Computed values

crystal & space group & method & Si 3p orbital occupancy per atom & centre of gravity of the occupied Si 3p states with respect to the Fermi energy [eV] \\
\hline
cubic EuPtSi & P213 & r2SCAN meta-GGA & 2.8 & -3.31 \\